Calculated properties

PBE+rVV10L predicts that a neutral Ti antisite on the Sn site in S3 Se1 Sn1 Ti1 in P3m1 (in-plane strain: +1.6% biaxial, plane: (0001), cell size: 24 atoms, μ_i = μ_i(pure element)) (remark: doubtful: it includes the strain energy of another functional's geometry) has a formation energy of -2.1 eV.
DFT (PBE) gives a neutral Li antisite on the Nb site in Ge1 Li1 Nb1 O5 in Pnma (32-atom cell, chemical potentials of the pure elements) a formation energy of 11.9 eV.
DFT (PBEsol) gives the neutral Ba self-interstitial in Ba2 O6 Sn1 Zr1 in P4/mmm (30-atom cell, chemical potentials of the pure elements) (remark: doubtful: it includes the strain energy of another functional's geometry) a formation energy of 8.0 eV.
PET-OMat-S+D3(BJ) (machine-learned potential) gives the neutral Y vacancy in Al2 La1 O6 Y1 in R32 (40-atom cell, chemical potentials of the pure elements) a formation energy of 12.2 eV.
MACE-MPA-0 (machine-learned potential) gives a neutral Mo antisite on the W site (next to 2 Se, 4 Te and 2 W) in ordered W0.75Mo0.25SeTe in Pm (24-atom cell, chemical potentials of the pure elements) (remark: doubtful: it includes the strain energy of another functional's geometry) a formation energy of -0.4 eV.
DFT-LDA gives the neutral Se self-interstitial in Al1 Ge1 Na3 Se1 in Cc (24-atom cell, chemical potentials of the pure elements) (remark: doubtful: it includes the strain energy of another functional's geometry) a formation energy of -1.4 eV.
DFT (PBE) gives a neutral Ni antisite on the Si site (10-fold site) in Ni1 Si4 Ti1 in R-3m (24-atom cell, chemical potentials of the pure elements) a formation energy of -0.3 eV.
DFT (PBE) gives a neutral Co interstitial in CoNiSi4 in R-3m (24-atom cell, from the pure elements) (remark: doubtful: it includes the strain energy of another functional's geometry) a formation energy of 0.5 eV.
PET-OMat-S (machine-learned potential) gives the neutral Zr vacancy in ordered Zr0.5Ti0.5Si in Pmc21 (32-atom cell, chemical potentials of the pure elements) a formation energy of 3.4 eV.
MS2 predicts that the neutral Si vacancy (site 3 of 4) in ordered Si0.5Ge0.5 in P3m1 (32-atom supercell, Ge-rich conditions) (remark: doubtful: it includes the strain energy of another functional's geometry) has a formation energy of 3.1 eV.
RPBE gives a neutral Hf antisite on the Sn site in Hf1 S4 Sn1 in Imma (24-atom cell, chemical potentials of the pure elements) (remark: doubtful: it includes the strain energy of another functional's geometry) a formation energy of -3.8 eV.
PET-OMat-S (machine-learned potential) gives a neutral C vacancy (site 1 of 5) in C5Si in P3m1 (under +0.75% of biaxial strain in the (0001) plane ({111} on the underlying cubic axes), 54-atom cell, Si-rich) a formation energy of 0.3 eV.
DFT (PBE) predicts that a neutral Mg vacancy in MgZnO2 in Cmmm (32-atom cell, from the pure elements) has a formation energy of 8.0 eV.
AM05 predicts that the neutral Ag vacancy (site 2 of 3) in Ag2 Mg1 in C2/m (36-atom supercell, Ag-rich conditions) (remark: doubtful: it includes the strain energy of another functional's geometry) has a formation energy of 1.3 eV.
DFT (PBEsol) predicts that a neutral S-on-Ge antisite (site 3 of 3) in Ge3STe2 in Cm (24-atom cell, from the pure elements) has a formation energy of 1.2 eV.
SevenNet-l3i5+D3(BJ) (machine-learned potential) predicts that a neutral Ge interstitial in TiPtGe in I-4m2 (under +0.8% of biaxial strain in the (001) plane (on the ordered crystal's own axes), 24-atom cell, from the pure elements) has a formation energy of 1.3 eV.